DFT results

| crystal | symmetry | theory | 450 nm reflectance [%] | 550 nm reflectance [%] | 633 nm reflectance [%] | 650 nm reflectance [%] |
|---|---|---|---|---|---|---|
| La2InF2 | I4/mmm | DFT-r2SCAN | 39 | 36 | 32 | 31 |
| Ra4Au | Pm-3m | DFT-r2SCAN | 64 | 63 | 59 | 59 |
| Ca2PdZn3 | R-3m | DFT-r2SCAN | 62 | 73 | 74 | 74 |
| milotaite (PdSbSe) | - | DFT-r2SCAN | 49 | 45 | 47 | 49 |
| SrLa2Ga6 | P6/mmm | DFT-r2SCAN | 45 | 40 | 42 | 43 |
| MoNi9Ge2 | P4/mmm | DFT-r2SCAN | 62 | 65 | 65 | 66 |
| HfZr9In2 | P4/mmm | DFT-r2SCAN | 54 | 57 | 60 | 61 |
| SrIrIn4 | Pmma | DFT-r2SCAN | 59 | 62 | 61 | 60 |
| Sr2EuSe3 | P-3m1 | r2SCAN+rVV10 | 19 | 17 | 16 | 16 |
| Sr2Ir2InSn3 | Cm | DFT-r2SCAN | 43 | 42 | 48 | 49 |
| La3Cu2Au | P-3m1 | DFT-r2SCAN | 47 | 56 | 52 | 52 |
| Mg5PdIn2Ga2 | P4/mbm | DFT-r2SCAN | 73 | 82 | 82 | 82 |
| CaRh2Zn3 | P6/mmm | DFT-r2SCAN | 44 | 47 | 51 | 53 |
| Mg2AuGe | P4/mmm | DFT-r2SCAN | 59 | 82 | 88 | 88 |
| Rb2Au2Pb | C2/c | DFT-r2SCAN | 45 | 45 | 45 | 45 |
| BaRhZn2Ge | P4/mmm | DFT-r2SCAN | 47 | 43 | 42 | 42 |